Simulation summary

Compound & Functional & Remark & Result \\
\hline
V adatom on Ir(100) & transition-state theory on r2SCAN+rVV10 & this method missed its lab check on barriers; the prefactor is assumed, and may be tenfold off & exchange frequency per pathway with a surface atom at 25 °C 6.8e-09 s⁻¹; exchange frequency per pathway with a surface atom at 100 °C 0.00011 s⁻¹; exchange frequency per pathway with a surface atom at 250 °C 6.7 s⁻¹; exchange frequency per pathway with a surface atom at 400 °C 3100 s⁻¹ \\
Al adatom on Ta(100) & transition-state theory on RPBE with r2SCAN+rVV10's prefactor & the same calculation in r2SCAN+rVV10 missed its lab check on barriers; the prefactor is assumed, and may be tenfold off & exchange frequency per pathway with a surface atom at 25 °C 1.4e-16 s⁻¹; exchange frequency per pathway with a surface atom at 100 °C 8.4e-11 s⁻¹; exchange frequency per pathway with a surface atom at 250 °C 0.00032 s⁻¹; exchange frequency per pathway with a surface atom at 400 °C 1.4 s⁻¹ \\
a single Ta adatom on Au(111) under 1.5% of biaxial tension & transition-state theory on r2SCAN+rVV10 & not checked against measurements; the adatom is metastable, as it's lower once it enters or rearranges the surface; the prefactor is assumed, and may be tenfold off & exchange frequency per pathway with a surface atom at 25 °C 5e+10 s⁻¹; exchange frequency per pathway with a surface atom at 100 °C 1.6e+11 s⁻¹ \\
a single Ag adatom on Al(111) under 1.5% of biaxial tension & transition-state theory on r2SCAN+rVV10 & not checked against measurements; the prefactor is assumed, and may be tenfold off & exchange frequency per pathway with a surface atom at 25 °C 4.8 s⁻¹; exchange frequency per pathway with a surface atom at 100 °C 970 s⁻¹; exchange frequency per pathway with a surface atom at 250 °C 410000 s⁻¹; exchange frequency per pathway with a surface atom at 400 °C 1.2e+07 s⁻¹ \\
single Cu adatom on the Cu_0.75Mo_0.25 surface alloy on Cu(111) (alloyed in the top layer only) & transition-state theory on RPBE with PBEsol's prefactor & not checked against measurements; the added element's arrangement is assumed; the prefactor is assumed, and may be tenfold off & exchange frequency per pathway with a surface atom at 25 °C 9100 s⁻¹; exchange frequency per pathway with a surface atom at 100 °C 450000 s⁻¹; exchange frequency per pathway with a surface atom at 250 °C 3.8e+07 s⁻¹; exchange frequency per pathway with a surface atom at 400 °C 4.5e+08 s⁻¹ \\
Hf adatom on Rh(110) & transition-state theory on RPBE with PBEsol's prefactor & the same calculation in r2SCAN+rVV10 missed its lab check on barriers; the adatom is metastable, as it's lower once it enters or rearranges the surface; the prefactor is assumed, and may be tenfold off & exchange frequency per pathway with a surface atom at 25 °C 460000 s⁻¹; exchange frequency per pathway with a surface atom at 100 °C 9e+06 s⁻¹; exchange frequency per pathway with a surface atom at 250 °C 2.6e+08 s⁻¹; exchange frequency per pathway with a surface atom at 400 °C 1.7e+09 s⁻¹ \\
isolated Co adatom on a pseudomorphic Au monolayer on Ru(0001) & transition-state theory on r2SCAN+rVV10 & not checked against measurements; a lower route may have been missed; the added element's arrangement is assumed; the prefactor is assumed, and may be tenfold off & exchange frequency per pathway with a surface atom at 25 °C 0.0081 s⁻¹; exchange frequency per pathway with a surface atom at 100 °C 6.5 s⁻¹; exchange frequency per pathway with a surface atom at 250 °C 14000 s⁻¹; exchange frequency per pathway with a surface atom at 400 °C 930000 s⁻¹ \\
Zn adatom on Mo(211) & transition-state theory on r2SCAN+rVV10 & this method missed its lab check on barriers; the slab's magnetism may be an artefact; the prefactor is assumed, and may be tenfold off & exchange frequency per pathway with a surface atom at 25 °C 7.3e-17 s⁻¹; exchange frequency per pathway with a surface atom at 100 °C 3.9e-11 s⁻¹; exchange frequency per pathway with a surface atom at 250 °C 0.00013 s⁻¹; exchange frequency per pathway with a surface atom at 400 °C 0.56 s⁻¹ \\
In adatom on Ag(100) & transition-state theory on PBEsol with r2SCAN+rVV10's prefactor & the same calculation in r2SCAN+rVV10 missed its lab check on barriers; the prefactor is assumed, and may be tenfold off & exchange frequency per pathway with a surface atom at 25 °C 45 s⁻¹; exchange frequency per pathway with a surface atom at 100 °C 6300 s⁻¹; exchange frequency per pathway with a surface atom at 250 °C 1.8e+06 s⁻¹; exchange frequency per pathway with a surface atom at 400 °C 4.1e+07 s⁻¹ \\
Mg adatom on Pt(100) & transition-state theory on PBEsol with r2SCAN+rVV10's prefactor & the same calculation in r2SCAN+rVV10 missed its lab check on barriers; the prefactor is assumed, and may be tenfold off & exchange frequency per pathway with a surface atom at 25 °C 1.2e-06 s⁻¹; exchange frequency per pathway with a surface atom at 100 °C 0.0069 s⁻¹; exchange frequency per pathway with a surface atom at 250 °C 130 s⁻¹; exchange frequency per pathway with a surface atom at 400 °C 30000 s⁻¹ \\
a single Mn adatom on Ti(0001) under 3% of biaxial tension & transition-state theory on PBEsol & not checked against measurements; functionals disagree on its spin; the prefactor is assumed, and may be tenfold off & exchange frequency per pathway with a surface atom at 25 °C 5e+06 s⁻¹; exchange frequency per pathway with a surface atom at 100 °C 6.9e+07 s⁻¹; exchange frequency per pathway with a surface atom at 250 °C 1.4e+09 s⁻¹; exchange frequency per pathway with a surface atom at 400 °C 7.3e+09 s⁻¹ \\